DFT results

Compound  Case  Theory  Remark  Result
gaseous Si(allyl)H3  name: (allyl)silane  ωB97M-V//ωB97X-D3(BJ)  not checked against measurements  VIE 9.38 eV; adiabatic ionisation energy 8.78 eV
clean Ru(0001) surface  HfCl4 adsorbed on a full inhibitor layer of methanethiol (bound by MeSH → CH3S* + ½ H2; 6.3 per nm²), less one molecule per cell,, 1.57 nm² cell, gas at 10 Pa  transition-state theory on rev-vdW-DF2//r2SCAN+rVV10  not checked against measurements; with estimated vibrations  common logarithm of the fraction of sites occupied by the intact molecule at equilibrium at 250 °C, disregarding reactions -0.4